Relaxed structures from a DFT study of interstitial H near the interface of Al2O3 on 4H-SiC(0001)

They can include metastable forms and reference structures, such as a clean host or a free molecule. Learned potentials proposed many of the starting structures, and made any amorphous part.

A periodic cell (Al100C150H9O162Si150, charge +1), relaxed in HSE06:
571
Lattice="10.6706 11.0892 0 -11.5242 11.0892 0 0.2194 0.2714 24.2736" pbc="T T T"
C -3.352 11.887 0.132
C 7.754 11.901 0.117
C -0.783 3.071 0.206
C -3.775 3.767 0.211
C -4.613 6.668 0.23
C 0.462 8.236 0.2
C -5.517 9.623 0.194
C 5.629 9.699 0.191
C -1.216 14.191 0.226
C -4.23 14.832 0.218
C -7.245 15.462 0.199
C 3.856 15.56 0.194
C -5.064 17.752 0.23
C -0.013 19.307 0.204
C 0.042 0.082 0.286
C -7.674 7.524 0.282
C -2.425 8.923 0.273
C -8.523 10.466 0.274
C 2.558 10.659 0.327
C -0.383 11.197 0.299
C -6.354 12.582 0.329
C 4.752 12.654 0.337
C -2.871 19.999 0.256
C 2.204 2.307 0.365
C 1.244 5.178 0.383
C -1.633 5.992 0.429
C 1.767 13.508 0.374
C 0.843 16.361 0.371
C -2.083 17.074 0.43
Si -2.493 2.529 0.787
Si 4.759 6.102 0.783
Si -6.359 6.213 0.784
Si -4.208 8.408 0.81
Si 6.883 8.411 0.808
Si 3.938 9.484 0.82
Si -5.04 11.343 0.816
Si 6.084 11.414 0.821
Si -2.928 13.613 0.798
Si 0.446 1.828 0.878
Si -3.365 5.467 0.91
Si 1.621 6.938 0.876
Si -7.184 9.211 0.913
Si -10.237 9.897 0.889
Si 0.87 9.942 0.913
Si -2.105 10.693 0.877
Si 8.99 10.679 0.858
Si 0.022 12.956 0.879
Si -5.918 14.32 0.869
Si 5.188 14.4 0.856
Si -3.805 16.536 0.906
Si 1.263 18.127 0.869
Si 2.618 4.016 1.005
Si -1.184 7.716 0.991
Si -8.042 12.142 0.988
Si 3.051 12.294 1.019
Si 2.197 15.201 1.01
Si -1.625 18.794 0.993
Si -0.427 4.712 1.057
Si -0.83 15.844 1.063
C -2.505 2.525 2.721
C -6.365 6.238 2.717
C 4.728 6.207 2.698
C -4.196 8.443 2.725
C 6.893 8.441 2.712
C 3.861 9.176 2.668
C -5.059 11.384 2.734
C 6.036 11.399 2.728
C -2.931 13.614 2.729
C 0.48 1.8 2.773
C 2.605 4.014 2.847
C -3.367 5.479 2.793
C 1.739 6.962 2.763
C -1.216 7.713 2.844
C -7.215 9.209 2.785
C -10.194 9.926 2.779
C 0.905 9.94 2.786
C -2.082 10.673 2.769
C 9.011 10.668 2.754
C -8.06 12.142 2.831
C 3.04 12.178 2.846
C 0.059 12.905 2.775
C -5.925 14.347 2.765
C 5.175 14.377 2.759
C -3.802 16.56 2.789
C 1.315 18.068 2.776
C -1.654 18.799 2.845
C -0.392 4.736 2.885
C 2.185 15.134 2.855
C -0.814 15.839 2.89
Si 5.174 7.939 3.324
Si -1.238 1.303 3.393
Si -2.112 4.236 3.438
Si -5.082 5.012 3.398
Si 3.036 5.747 3.41
Si -2.941 7.21 3.412
Si -5.917 7.956 3.37
Si -8.918 8.697 3.418
Si 2.167 8.69 3.385
Si -0.807 9.448 3.426
Si -3.787 10.164 3.389
Si 7.308 10.166 3.378
Si -6.758 10.911 3.421
Si 4.332 10.919 3.385
Si -9.777 11.645 3.42
Si 1.321 11.665 3.425
Si -1.66 12.399 3.399
Si -4.633 13.111 3.376
Si 6.459 13.132 3.373
Si -7.619 13.87 3.44
Si -2.534 15.326 3.436
Si -5.509 16.074 3.395
Si 2.615 16.865 3.425
Si -3.373 18.292 3.409
Si -1.234 20.532 3.421
Si 0.898 3.504 3.462
Si 0.047 6.474 3.462
Si 3.485 13.906 3.453
Si 0.479 14.612 3.465
Si -0.372 17.575 3.465
C 5.164 7.951 5.239
C -1.235 1.303 5.292
C 0.905 3.508 5.333
C -2.098 4.246 5.32
C -5.08 5.005 5.293
C 3.038 5.74 5.298
C 0.053 6.472 5.332
C -2.941 7.214 5.301
C -5.924 7.954 5.277
C -8.913 8.692 5.309
C 2.187 8.687 5.279
C -0.802 9.442 5.307
C -3.79 10.165 5.285
C 7.304 10.164 5.272
C -6.774 10.909 5.305
C 4.317 10.898 5.272
C -9.771 11.646 5.306
C 1.328 11.652 5.306
C -1.656 12.395 5.296
C -4.643 13.119 5.28
C 6.449 13.124 5.276
C -7.627 13.866 5.318
C 3.474 13.878 5.327
C 0.483 14.605 5.338
C -2.522 15.337 5.319
C -5.509 16.085 5.286
C 2.614 16.84 5.315
C -0.373 17.566 5.338
C -3.374 18.301 5.296
C -1.232 20.531 5.306
Si 0.474 1.783 5.937
Si 2.615 4.01 5.935
Si -0.383 4.742 5.944
Si -3.372 5.491 5.928
Si -6.35 6.238 5.932
Si 4.744 6.232 5.912
Si 1.761 6.965 5.935
Si -1.234 7.713 5.928
Si -4.222 8.446 5.922
Si 6.868 8.443 5.906
Si -7.202 9.183 5.928
Si 3.892 9.176 5.908
Si 0.908 9.921 5.923
Si -2.088 10.669 5.921
Si 9.006 10.667 5.918
Si -5.067 11.395 5.919
Si 6.026 11.395 5.903
Si -8.06 12.137 5.928
Si 3.039 12.142 5.918
Si 0.05 12.879 5.94
Si -2.947 13.614 5.931
Si 8.147 13.613 5.929
Si -5.914 14.359 5.921
Si 5.184 14.369 5.927
Si 2.19 15.111 5.946
Si -0.808 15.837 5.947
Si -3.8 16.577 5.925
Si -1.664 18.803 5.929
Si 0.477 21.01 5.934
Si 1.333 18.06 5.952
C 0.479 1.78 7.818
C 2.616 4.008 7.818
C -0.381 4.741 7.823
C -3.363 5.494 7.808
C 4.747 6.232 7.8
C 1.76 6.956 7.816
C -1.233 7.713 7.801
C -4.226 8.444 7.807
C 6.865 8.443 7.793
C -7.208 9.182 7.821
C 3.888 9.181 7.801
C 0.912 9.91 7.805
C -2.089 10.667 7.803
C 9.003 10.666 7.801
C -5.077 11.392 7.801
C 6.014 11.391 7.789
C -8.06 12.139 7.808
C 3.041 12.14 7.799
C 0.056 12.873 7.819
C -2.951 13.614 7.816
C 8.142 13.613 7.815
C -5.911 14.364 7.805
C 5.186 14.367 7.811
C 2.19 15.101 7.828
C -0.807 15.832 7.827
C -3.79 16.582 7.803
C 4.321 17.322 7.819
C 1.331 18.047 7.834
C -1.662 18.802 7.804
C 0.481 21 7.815
Si -0.816 3.006 8.434
Si -1.658 5.993 8.443
Si 3.464 7.457 8.443
Si 0.475 8.184 8.442
Si -2.52 8.94 8.436
Si 8.572 8.938 8.432
Si 5.593 9.668 8.449
Si 2.612 10.42 8.442
Si -0.372 11.139 8.428
Si -3.382 11.886 8.441
Si 7.709 11.884 8.436
Si -6.348 12.635 8.423
Si 4.75 12.637 8.422
Si -9.332 13.37 8.444
Si 1.768 13.372 8.445
Si -1.24 14.098 8.436
Si -7.196 15.592 8.432
Si 3.902 15.594 8.446
Si -2.086 17.082 8.445
Si -5.067 17.806 8.445
Si -0.803 22.227 8.434
Si 1.329 5.229 8.454
Si -4.638 6.718 8.457
Si -5.5 9.67 8.461
Si -8.489 10.42 8.454
Si -4.209 14.873 8.455
Si 6.886 14.875 8.459
Si 0.901 16.321 8.467
Si 3.037 18.548 8.459
Si 0.044 19.275 8.453
C -0.83 2.989 10.31
C -1.641 6.007 10.312
C -4.633 6.712 10.339
C 3.454 7.45 10.338
C 0.483 8.169 10.332
C -2.524 8.945 10.311
C 8.566 8.943 10.308
C 2.611 10.432 10.345
C -0.367 11.123 10.308
C -3.403 11.878 10.337
C 7.686 11.876 10.332
C -6.347 12.647 10.293
C 4.749 12.647 10.294
C -1.251 14.081 10.311
C -7.194 15.584 10.325
C 3.903 15.584 10.34
C -2.07 17.096 10.316
C -5.063 17.801 10.326
C 0.052 19.26 10.345
C -0.799 22.211 10.315
C 1.326 5.209 10.358
C -5.511 9.664 10.364
C 5.58 9.66 10.355
C -8.49 10.431 10.357
C -9.326 13.375 10.351
C 1.773 13.376 10.355
C -4.197 14.893 10.37
C 6.895 14.894 10.374
C 0.898 16.3 10.373
C 3.027 18.541 10.354
Si 0.473 1.767 10.896
Si 2.628 4.008 10.936
Si -0.413 4.727 10.936
Si 4.762 6.228 10.931
Si -1.239 7.728 10.948
Si 3.873 9.171 10.946
Si 0.909 9.887 10.937
Si -2.094 10.661 10.9
Si 8.994 10.659 10.899
Si 0.048 12.856 10.895
Si -2.963 13.598 10.897
Si 8.126 13.596 10.896
Si -5.897 14.362 10.911
Si 5.196 14.36 10.924
Si -0.842 15.818 10.946
Si 4.337 17.318 10.946
Si -3.313 5.552 11.032
Si 1.751 6.925 10.952
Si -4.222 8.43 10.994
Si 6.869 8.427 10.988
Si -7.219 9.174 10.954
Si -5.119 11.392 10.976
Si 5.971 11.386 10.975
Si -8.035 12.161 10.954
Si 3.062 12.16 10.954
Si 2.2 15.098 10.95
Si -3.745 16.643 11.029
Si 1.323 18.018 10.967
Si -1.673 18.818 10.955
Si 0.478 20.977 10.955
H 0.501 1.72 12.37
H 4.731 6.203 12.422
H 0.067 12.809 12.371
H 4.309 17.291 12.436
O -0.532 4.645 12.517
O -2.002 10.734 12.535
O 9.069 10.731 12.533
O -0.969 15.732 12.527
O 2.792 4.017 12.616
O 1.838 6.877 12.612
O -1.346 7.901 12.599
O -4.179 8.3 12.592
O 6.9 8.298 12.586
O -7.332 9.269 12.604
O 3.742 9.261 12.601
O 0.896 9.689 12.578
O 5.742 11.433 12.607
O -5.34 11.456 12.61
O 3.203 12.248 12.633
O -7.886 12.253 12.633
O -3.063 13.529 12.563
O 8.01 13.531 12.56
O -5.897 14.282 12.582
O 5.187 14.272 12.598
O 2.36 15.104 12.633
O 1.401 17.972 12.628
O -1.787 18.991 12.607
O 0.46 20.779 12.6
O -3.106 5.724 12.658
O -3.555 16.824 12.653
Al -2.979 7.429 13.542
Al -6.85 10.836 13.471
Al 4.237 10.836 13.475
Al -7.475 13.998 13.534
Al -3.431 18.508 13.542
Al 2.029 8.481 13.639
Al 3.604 13.983 13.559
Al -1.733 4.058 13.653
Al -0.928 9.434 13.661
Al -4.612 13.424 13.733
Al -2.147 15.137 13.68
Al 1.579 19.562 13.67
Al -1.38 20.511 13.682
Al -1.947 12.111 13.761
Al 9.129 12.112 13.751
Al 6.474 13.439 13.753
Al 2.559 5.399 13.923
Al 2.125 16.477 13.948
O -0.768 2.585 14.136
O -1.181 13.673 14.176
O -0.616 11.096 14.427
O 10.448 11.09 14.425
O -3.359 3.76 14.584
O -2.384 8.901 14.607
O -8.382 10.106 14.6
O 2.728 10.127 14.604
O -3.559 12.099 14.597
O 7.522 12.105 14.603
O -6.379 13.033 14.626
O -3.78 14.838 14.577
O -2.843 19.98 14.611
O 3.943 4.375 14.713
O 2.883 7.06 14.708
O 0.489 8.771 14.732
O 4.703 13.022 14.651
O 3.494 15.446 14.747
O 2.438 18.139 14.729
O 0.045 19.86 14.77
O 1.275 4.51 14.949
Al -10.031 10.989 14.865
Al 1.09 10.998 14.897
O -9.526 12.7 14.903
O 1.61 12.707 14.926
O -1.322 5.183 15.041
O 0.84 15.595 14.974
Al 0.705 2.761 15.063
O -5.962 10.478 15.145
Al 0.298 13.838 15.096
O -1.755 16.27 15.069
O -3.441 6.815 15.232
O 5.124 10.489 15.161
O -3.886 17.886 15.24
Al -3.112 5.133 15.698
Al -3.564 16.199 15.714
Al -4.413 11.176 15.776
Al 6.682 11.172 15.785
Al 0.145 5.447 15.963
Al -0.284 16.543 15.985
Al -7.288 9.596 16.062
Al 3.803 9.592 16.07
Al -2.93 8.381 16.211
Al -6.783 12.435 16.23
Al -3.375 19.447 16.212
Al 4.301 12.394 16.254
Al -7.08 15.444 16.398
Al 3.989 15.422 16.437
Al 2.827 7.13 16.464
Al 0.366 8.593 16.528
Al 2.406 18.222 16.486
O 0.95 6.868 16.576
O -10.534 10.63 16.626
O 0.605 10.6 16.649
O 0.536 17.956 16.614
Al -0.055 19.686 16.596
O -0.15 2.385 16.65
O -0.512 13.415 16.69
O -6.577 7.983 16.812
O 4.521 8.01 16.82
O 2.278 8.828 16.816
O -5.299 15.44 16.758
O 5.768 15.431 16.769
O -8.796 8.856 16.86
O -3.732 10.005 16.89
O 7.357 9.992 16.897
O 5.965 12.443 16.911
O -5.126 12.456 16.893
O -7.638 11.1 17.026
O -1.369 8.478 17.143
O 3.488 11.044 17.114
O -7.485 13.832 17.116
O -1.823 19.526 17.146
O 3.258 5.508 17.234
O 3.597 13.789 17.16
O -2.211 5.06 17.306
O -2.662 16.098 17.33
O 2.807 16.587 17.277
Al 0.218 0.915 17.539
O 0.353 4.694 17.633
Al -0.147 11.949 17.599
O -0.096 15.768 17.644
O -3.802 7.443 17.699
Al -4.665 14.019 17.696
Al 6.41 14.021 17.688
O -4.245 18.509 17.713
Al -1.063 3.568 17.763
Al -1.477 14.603 17.764
Al 1.93 10.269 17.944
Al -9.188 10.427 17.85
O -2.987 13.664 18.098
O 8.091 13.722 18.091
Al -5.47 7.767 18.185
Al 5.63 7.801 18.179
Al 1.9 5.136 18.388
Al -2.469 6.46 18.352
O -9.702 12.165 18.367
Al 1.439 16.223 18.426
Al -2.928 17.503 18.36
O 9.618 11.266 18.527
O 1.449 12.014 18.479
O -1.424 11.174 18.564
Al 2.821 13.123 18.601
Al -8.256 13.166 18.557
O 0.137 20.111 18.635
O 0.586 9.092 18.742
Al -4 10.299 18.671
Al 7.163 10.327 18.682
O -5.575 9.469 18.869
O 5.601 9.461 18.942
Al -1.218 9.086 18.968
Al -1.631 20.069 18.961
O 2.381 3.53 19.185
O 1.913 14.583 19.2
O -0.496 2.67 19.285
O 2.874 9.57 19.329
O -0.896 13.681 19.266
O -1.277 7.232 19.388
O -8.432 9.994 19.358
Al -2.356 12.504 19.422
Al 8.718 12.577 19.404
O -5.383 14.532 19.36
O 5.723 14.537 19.361
O -1.748 18.272 19.416
O -5.728 6.45 19.506
O 5.268 6.506 19.531
O -6.929 12.252 19.468
O 1.803 6.43 19.632
O -2.94 9.285 19.6
O 8.222 9.309 19.613
O -4.161 11.881 19.559
O 6.929 11.909 19.566
O 4.132 12.207 19.568
Al -6.811 10.443 19.672
Al 4.323 10.415 19.691
O 1.258 17.506 19.69
O -2.96 5.504 19.766
O -3.48 16.602 19.779
Al 1.36 19.49 19.832
Al -4.618 5.107 19.941
Al 1.664 8.361 20.006
Al -5.131 16.194 19.953
Al 1.009 2.867 20.124
Al 0.554 13.935 20.169
Al -5.582 13.09 20.44
Al 5.5 13.142 20.459
O -7.698 8.13 20.587
Al -1.633 6.314 20.902
Al -2.169 17.383 20.941
Al 4.31 6.832 21.042
Al -6.654 6.895 21.047
O -0.951 9.632 20.972
O -1.309 20.771 21.002
O -10.024 12.47 21.053
O 1.111 12.492 21.09
O 0.719 4.241 21.183
O -1.858 12.172 21.2
O 9.171 12.227 21.206
O 0.228 15.294 21.214
O 2.893 7.814 21.343
Al 1.594 5.878 21.431
Al -2.63 9.175 21.401
Al 8.504 9.198 21.415
O -6.597 10.318 21.438
Al 1.051 16.924 21.436
O 4.405 10.167 21.465
Al -0.272 11.257 21.491
Al 10.715 11.356 21.495
O 0.952 20.109 21.527
O 3.469 5.335 21.585
O 0.047 6.997 21.631
O 1.283 9.529 21.56
O -7.074 13.57 21.627
O 4.017 13.689 21.622
O 2.995 16.586 21.611
O -2.793 7.386 21.716
O -0.572 17.935 21.74
O -3.364 18.507 21.684
O -4.639 5.148 21.783
O -5.349 7.878 21.844
O -4.285 13.413 21.779
O 6.791 13.444 21.794
O -5.13 16.209 21.792
O 7.213 10.347 21.948
O -1.805 4.741 22.012
O 5.515 7.813 21.964
Al -8.071 9.314 22.04
O -3.848 10.358 21.978
O -2.316 15.804 22.02
Al -8.541 12.503 22.126
Al 2.574 12.627 22.139
Al 2.904 9.437 22.249
Al -3.221 12.014 22.382
Al 7.814 12.027 22.379
Al -3.408 3.979 22.515
Al -0.052 8.639 22.514
Al -5.363 9.594 22.503
Al 5.718 9.575 22.515
Al -3.886 15.031 22.52
Al -0.462 19.629 22.519
Al -4.201 6.787 22.573
Al -7.528 15.067 22.631
Al 3.543 15.21 22.634
Al -4.727 17.853 22.57
Al -0.22 4.226 22.724
Al -0.713 15.355 22.752
O -8.353 10.942 23.046
O -7.529 8.071 23.143
O -1.771 9.142 23.147
O 2.782 11.107 23.113
O -11.151 11.408 23.148
O -2.209 20.214 23.132
O 2.615 2.794 23.185
O 1.211 5.311 23.23
O -0.101 11.403 23.165
O 2.196 13.984 23.198
O 0.78 16.399 23.234
H 3.335 6.724 23.384
H -6.151 12.849 23.509
H 4.936 12.923 23.517
H -1.374 6.3 23.613
H -1.807 17.399 23.616
O 3.648 8.689 23.802
C 3.507 7.327 24.271
